PET-OMat-S (machine-learned potential) gives Ni6VGe6 in P6/mmm a lowest optical phonon at the zone centre (negative if imaginary) of -63.27 cm⁻¹.
PBEsol gives Zr2Ti2C3 in C2/m a lowest optical phonon at the zone centre (negative if imaginary) of 194.1 cm⁻¹.
PBEsol gives Pb5SSe2Te2 in Imm2 a lowest optical phonon at the zone centre (negative if imaginary) of -54.99 cm⁻¹.
PET-OMat-S (machine-learned potential) gives MgLaCu2Al in I-4m2 a lowest optical phonon at the zone centre (negative if imaginary) of 98.78 cm⁻¹.
PET-OMat-S (machine-learned potential) gives Cs2AgCl7 in I4/mmm a lowest optical phonon at the zone centre (negative if imaginary) of 19.87 cm⁻¹.
PET-OMat-S (machine-learned potential) predicts that Al4Ni2RhIr in P4/mmm has a lowest optical phonon at the zone centre (negative if imaginary) of 81.17 cm⁻¹.
PBEsol predicts that Ba3Pd3Cu in C2/m has a lowest optical phonon at the zone centre (negative if imaginary) of 33.72 cm⁻¹.
PBEsol gives Au2TlRbI4 in I222 a lowest optical phonon at the zone centre (negative if imaginary) of 21.26 cm⁻¹.
PET-MAD-S 1.6 (machine-learned potential) predicts that LaYGa2Al2 in P-3m1 has a lowest optical phonon at the zone centre (negative if imaginary) of 68.19 cm⁻¹.
PBEsol predicts that Pd4AuZn5 in P4/mmm has a lowest optical phonon at the zone centre (negative if imaginary) of 45.77 cm⁻¹.
MEAM (force field) predicts that Pd7V5 in C2/m has a lowest optical phonon at the zone centre (negative if imaginary) of 74.08 cm⁻¹.
rVV10 predicts that Sb2CrS6 in C2/m has a lowest optical phonon at the zone centre (negative if imaginary) of 54.41 cm⁻¹.
EAM (force field) predicts that CoTi4Zr in P4/mmm (remark: doubtful: it relaxed to a cell whose proportions differ from the given one's by over 8%) has a lowest optical phonon at the zone centre (negative if imaginary) of 96.67 cm⁻¹.
PET-OMAD-S (machine-learned potential) predicts that RhAsP in P21/c has a lowest optical phonon at the zone centre (negative if imaginary) of 111.2 cm⁻¹.
PET-MAD-S 1.6 (machine-learned potential) gives ZnTi6Te2 in P-62m a lowest optical phonon at the zone centre (negative if imaginary) of 103.3 cm⁻¹.
MACE-MPA-0 (machine-learned potential) predicts that GaRh6Sc5 in Immm has a lowest optical phonon at the zone centre (negative if imaginary) of 106.1 cm⁻¹.
PBEsol gives Ga4InAs4Sb in Imm2 a lowest optical phonon at the zone centre (negative if imaginary) of 45.93 cm⁻¹.
PET-MAD-S 1.6 (machine-learned potential) predicts that AgCu8 in R-3 has a lowest optical phonon at the zone centre (negative if imaginary) of 87.81 cm⁻¹.
PBEsol gives PtY2As2 in P63mc a lowest optical phonon at the zone centre (negative if imaginary) of 50.88 cm⁻¹.
PBEsol predicts that WMoCr in P3m1 has a lowest optical phonon at the zone centre (negative if imaginary) of 155.0 cm⁻¹.
PBEsol predicts that Al3Pd2Co in P4/mmm has a lowest optical phonon at the zone centre (negative if imaginary) of 89.69 cm⁻¹.
PBEsol predicts that Mn2MgF6 in R-3 has a lowest optical phonon at the zone centre (negative if imaginary) of 116.2 cm⁻¹.
PET-OMAD-S (machine-learned potential) predicts that NbScGe in P4/nmm has a lowest optical phonon at the zone centre (negative if imaginary) of 122.7 cm⁻¹.
SevenNet-0 (machine-learned potential) gives Y6N5F in C2/m a lowest optical phonon at the zone centre (negative if imaginary) of 126.8 cm⁻¹.
PBEsol gives TiZrN in Pmn21 a lowest optical phonon at the zone centre (negative if imaginary) of 60.47 cm⁻¹.
PBEsol predicts that Bi3InTe4 in I4/mmm has a lowest optical phonon at the zone centre (negative if imaginary) of 22.68 cm⁻¹.
PBEsol predicts that BiMgCa in I4/mmm has a lowest optical phonon at the zone centre (negative if imaginary) of 52.50 cm⁻¹.
PBEsol predicts that In2MgSr3 in P4/mmm has a lowest optical phonon at the zone centre (negative if imaginary) of 57.99 cm⁻¹.
PBEsol predicts that Al2Ni2Ru3Ti3 in Amm2 has a lowest optical phonon at the zone centre (negative if imaginary) of 94.75 cm⁻¹.
r²SCAN gives Ge4C in C2/m a lowest optical phonon at the zone centre (negative if imaginary) of 74.66 cm⁻¹.
PBEsol gives SbGaS2Te in Cc a lowest optical phonon at the zone centre (negative if imaginary) of 36.12 cm⁻¹.
PET-OMat-S (machine-learned potential) predicts that Y8C4Bi in C2/m has a lowest optical phonon at the zone centre (negative if imaginary) of 46.02 cm⁻¹.